Q: What does AM05 give for AgAs2CuSr2 (space group P-6m2)?
A: The formation energy per atom is -0.75 eV per atom.

Q: What does DFT (LDA) give for half-Heusler YPdSb (space group F-43m) (-3.6% biaxial strain in the (001) plane)?
A: The cell volume per atom is 21.7 Å³ per atom.

Task: estimate the DFT (r2SCAN) result for HgCd4Se4Te (space group Imm2) (remark: without LO-TO splitting).
Answer: highest Γ-point phonon frequency 185 1/cm

Task: estimate the PET-OMat-S (machine-learned potential) result for Br2HK (space group R-3m) (-3.6% [1-100] uniaxial strain, lateral dimensions fixed).
Answer: softest optical mode frequency at q = 0 (negative if unstable) 53.73 1/cm

Task: estimate the hybrid DFT (HSE06) result for Al2MoNi (space group P4/mmm) (remark: doubtful: differences from other cells or methods may come from unequal k-meshes, smearings or other settings).
Answer: elastic stiffness constant C44 108.3 GPa

Q: What does hybrid DFT (HSE06) give for MoSi4Ti (space group C2/m)?
A: The density of states within about 0.2 eV of the Fermi energy is 0.249 states/eV per atom.

Q: What does SevenNet-0 (machine-learned potential) give for BaSn3Zn2 (space group P6/mmm)?
A: The formation energy per atom is -0.30 eV per atom.

Task: estimate the DFT (LDA) result for α-PtTi ((001) biaxial strain, ε_∥ = +2%, ε_⊥ = 0).
Answer: density of states within about 0.2 eV of the Fermi energy 1.100 states/eV per atom and mean carrier speed at the Fermi energy 3.132 10⁵ m/s

Q: What does HSEsol give for Au4Mg2Rh (space group I4/mmm)?
A: The cell volume per atom is 17.6 Å³ per atom.

Task: estimate the BEEF-vdW result for AlZn (space group Cm).
Answer: cell volume per atom 16.1 Å³ per atom

Task: estimate the DFT (r2SCAN) result for AlIn3O4 (space group Amm2).
Answer: cell volume per atom 16.7 Å³ per atom

Task: estimate the DFT (LDA) result for CaGaO6SbSr (space group I-4).
Answer: one-third of the trace of the high-frequency dielectric tensor 4.336, long-wavelength index of refraction (isotropic average) 2.082 and birefringence (n_e − n_o) 0.014

Q: What does r2SCAN+SOC give for Ir3Ru (space group Pmmm)?
A: The cell volume per atom is 14.0 Å³ per atom.

Q: What does DFT (PBEsol) give for HfYZn2 (space group P4/mmm)?
A: The formation energy per atom is -0.26 eV per atom.

Task: estimate the rVV10 result for MnAl (space group P4/mmm) (at 5 GPa).
Answer: cell volume per atom 12.4 Å³ per atom

Q: What does DFT (PBEsol) give for CN3NbTi3 (space group P3m1)?
A: The formation energy per atom is -1.20 eV per atom.

Task: estimate the DFT (PBEsol) result for CLa2 (space group P-3m1).
Answer: density of states within about 0.2 eV of the Fermi energy 0.695 states/eV per atom, mean carrier speed at the Fermi energy 3.569 10⁵ m/s, Drude plasma energy ħω_p averaged over directions 3.221 eV, in-plane Drude plasma frequency 3.377 eV, c-axis Drude plasma frequency 2.884 eV and ρ_0λ averaged over transport directions 21.10 10⁻¹⁶ Ω m²

Q: What does DFT (r2SCAN) give for In3Pd2 (space group P-3m1) (remark: doubtful: the k-mesh, or the interpolation on it, may be too coarse)?
A: The lattice parameter a is 4.548 angstrom, the lattice parameter c is 5.574 angstrom and the minimum first-shell distance around In is 2.755 angstrom.
Experiment gives it a = 4.52, c = 5.49 Å (D5_13).

Q: What does hybrid DFT (HSE06) give for CdCu2SeSiTe3 (space group Cm) (remark: doubtful)?
A: The effective mass of electrons is 0.12 m₀.

Q: What does SevenNet-0 (machine-learned potential) give for BaGeN2 (space group P4/nmm)?
A: The elastic stiffness constant C11 is 118.7 GPa, the elastic stiffness constant C12 is 126.2 GPa, the elastic stiffness constant C13 is 55.35 GPa, the elastic stiffness constant C33 is 118.6 GPa and the elastic stiffness constant C44 is 34.48 GPa.

Task: estimate the PET-OMAD-S (machine-learned potential) result for Zr3Rh2In3 (space group P-62m) (remark: without LO-TO splitting).
Answer: highest Γ-point phonon frequency 195 1/cm

Q: What does DFT (r2SCAN) give for MgLa2SiO6 (space group I4/m) (+2.4% biaxial strain in the (001) plane)?
A: The static dielectric constant κ is 31.0.

Q: What does DFT (LDA) give for MgNSY (space group P4/mmm)?
A: The cell volume per atom is 15.6 Å³ per atom.

Q: What does hybrid DFT (HSE06) give for AuCu4Sb (space group F-43m)?
A: The softest optical mode frequency at q = 0 (negative if unstable) is 20.70 1/cm.

Task: estimate the PET-OMAD-S+D3(BJ) (machine-learned potential) result for S3SiTl (space group P-31m) ((0001)-plane biaxial strain: +0.5%).
Answer: energy relative to the unstrained structure 0.384 meV/atom and average of the two in-plane principal stresses (tension taken as positive) 0.595 GPa

Q: What does BEEF-vdW give for Fe2MnNi (space group R-3m)?
A: The density of states within about 0.2 eV of the Fermi energy is 1.009 states/eV per atom, the mean carrier speed at the Fermi energy is 2.691 10⁵ m/s, the spin polarization near the Fermi level is -32.82 % and the maximum local spin moment is 2.906 Bohr magnetons.

Q: What does DFT (r2SCAN) give for Nb2MnRu (space group Fm-3m) (remark: without LO-TO splitting)?
A: The highest Γ-point phonon frequency is 214 1/cm.

Q: What does hybrid DFT (HSE06) give for Ag3AuSeTe (space group R3) ((0001)-plane biaxial strain: -1.6%)?
A: The lattice parameter a is 7.493 angstrom, the lattice parameter c is 8.807 angstrom, the D_calc is 8.460 g/cm3, the average nearest-neighbor distance is 2.638 angstrom, the minimum first-shell distance around Ag is 2.745 angstrom and the maximum first-shell bond length around silver is 3.019 angstrom.

Task: estimate the MACE-MPA-0 (machine-learned potential) result for Cu2I4Mn (space group I-42m).
Answer: B_0 16 GPa

Task: estimate the AM05 result for In2AlGaTe4 (space group C2).
Answer: formation energy per atom -0.25 eV per atom

Q: What does optB88-vdW give for BrCaCl5Li2Mg (space group P1)?
A: The cell volume per atom is 22.4 Å³ per atom.

Task: estimate the DFT (LDA) result for GeSbSe3 (space group R3m) (with the lattice vectors of GeSbTe3).
Answer: density of states within about 0.2 eV of the Fermi energy 0.828 states/eV per atom